DFT results

Within r²SCAN+rVV10, Ga-doped rocksalt Al₀.₆₇Sc₀.₃₃N with 33.3% of the cation sites substituted (relaxed lattice parameters and positions (zero stress), one Sc₁₆Al₁₆Ga₁₆N₄₈ SQS, no configurational averaging) is found to have an a lattice parameter of 4.265 Å.